DFT results

gaseous AsH2I, name: iodoarsine; B2GP-PLYP-D3(BJ)//ωB97X-D3(BJ) (remark: not checked against measurements); adiabatic electron affinity 1.26 eV
gaseous CF3CH2CF3, name: 1,1,1,3,3,3-hexafluoropropane; ωB97M-V//ωB97X-D3(BJ) (remark: not checked against measurements; the ion is at best metastable); adiabatic electron affinity (the anion is rearranged) -0.55 eV; anion vertical detachment energy (the anion is rearranged) 3.27 eV
gaseous CF3CH2CF2; ωB97M-V//ωB97X-D3(BJ) (remark: not checked against measurements); adiabatic electron affinity 1.41 eV
gaseous Ir(MeCp)(C4H6), name: (butadiene)(methylcyclopentadienyl)iridium; PBE0-D3(BJ)//ωB97X-D3(BJ) (remark: not checked against measurements; the ion is at best metastable); adiabatic electron affinity (the anion is rearranged) -0.76 eV; anion vertical detachment energy (the anion is rearranged) 1.30 eV
gaseous HfCl(NH3), name: amminechlorohafnium; r²SCAN-D4//ωB97X-D3(BJ) (remark: not checked against measurements; a ground state's spin is unsure; more diffuse functions might bind the anion more); adiabatic electron affinity 0.31 eV; anion vertical detachment energy 0.30 eV
gaseous Fe(C4H6)(CO)3, name: (butadiene)tricarbonyliron; ωB97M-V//ωB97X-D3(BJ) (remark: not checked against measurements; the double hybrid and the other functionals disagree); adiabatic electron affinity (the anion is rearranged) 0.66 eV; anion vertical detachment energy (the anion is rearranged) 2.46 eV
gaseous CuI2, name: copper diiodide; CCSD(T)//ωB97X-D3(BJ) (remark: not checked against measurements); adiabatic electron affinity 4.29 eV
gaseous CH3CHF, name: 1-fluoroethyl radical; PBE0-D3(BJ)//ωB97X-D3(BJ) (remark: this method's mean absolute error is over its lab check's limit); adiabatic electron affinity -0.13 eV
gaseous Hf(NEt2)2, name: bis(diethylamido)hafnium; B2GP-PLYP-D3(BJ)//ωB97X-D3(BJ) (remark: not checked against measurements; spin-contaminated; more diffuse functions might bind the anion more); adiabatic electron affinity -0.03 eV; anion vertical detachment energy 0.12 eV
gaseous EtCp, name: ethylcyclopentadienyl radical; ωB97M-V//ωB97X-D3(BJ); adiabatic electron affinity 1.67 eV
gaseous B(NMe2)2, name: bis(dimethylamido)boron; PBE0-D3(BJ)//ωB97X-D3(BJ) (remark: not checked against measurements; the ion is at best metastable); adiabatic electron affinity -0.23 eV; anion vertical detachment energy 0.08 eV
gaseous SiH2Si; ωB97M-V//ωB97X-D3(BJ) (remark: not checked against measurements); adiabatic electron affinity 1.66 eV
gaseous SOBr, name: bromooxosulfur; CCSD(T)//ωB97X-D3(BJ) (remark: not checked against measurements; a ground state's spin is unsure); adiabatic electron affinity 2.07 eV; anion vertical detachment energy 3.82 eV
gaseous AlMe2(tBu), name: (tert-butyl)dimethylaluminium; CCSD(T)//ωB97X-D3(BJ) (remark: not checked against measurements; the ion is at best metastable); adiabatic electron affinity 0.17 eV; anion vertical detachment energy 0.85 eV
gaseous Nb(OH)3, name: trihydroxoniobium; B2GP-PLYP-D3(BJ)//ωB97X-D3(BJ) (remark: not checked against measurements; a ground state's spin is unsure; spin-contaminated); adiabatic electron affinity 0.25 eV
gaseous AlCl(NH2)2, name: diamidochloroaluminium; PBE0-D3(BJ)//ωB97X-D3(BJ) (remark: not checked against measurements; the ion is at best metastable); adiabatic electron affinity 0.09 eV; anion vertical detachment energy 1.33 eV